First-principles data

## (1 0 0)-oriented FeO<sub>6</sub>PdTe surface (#102), top layer O, then 2 O
r2SCAN meta-GGA results
out-of-plane displacement of outer oxygen atoms (positive away from the slab centre): 0.06 Å

## strontium titanate (SrTiO<sub>3</sub>) (#74), (1 2 1)-oriented surface, top layer O, then SrTiO
r2SCAN meta-GGA results
out-of-plane displacement of outer oxygen atoms (positive away from the slab centre): -0.27 Å

## TiSe (Pnma), (101) surface, ending in Se over Ti2Se
r2SCAN meta-GGA results
out-of-plane displacement of outer selenium atoms (positive away from the slab centre): -0.01 Å

## (0 1 1)-oriented Ba<sub>2</sub>Bi<sub>3</sub> surface (#71), top layer a half-occupied layer of Bi, then Ba
r2SCAN+rVV10 results
out-of-plane displacement of outer bismuth atoms (positive away from the slab centre): -0.44 Å

## Li4Ca2MgSi2N6 (C2/m), (001) surface, ending in Li2Si over N
r2SCAN meta-GGA results
out-of-plane displacement of outer silicon atoms (positive away from the slab centre): -0.24 Å
out-of-plane displacement of outer lithium atoms (positive away from the slab centre): 0.14 Å

## (0 1 1)-oriented AlBaLaO<sub>4</sub> surface (#19), top layer a half-occupied layer of O, then O
r2SCAN meta-GGA results
out-of-plane displacement of outer oxygen atoms (positive away from the slab centre): -0.32 Å

## (1 0 0)-oriented HfO<sub>4</sub>Zn<sub>2</sub> surface (#12), top layer Zn, then O
r2SCAN meta-GGA results
out-of-plane displacement of outer zinc atoms (positive away from the slab centre): -0.31 Å

## (1 1 1)-oriented orthorhombic dichromium boride surface, top layer Cr, then 2 Cr
r2SCAN meta-GGA results
out-of-plane displacement of outer chromium atoms (positive away from the slab centre): 0.05 Å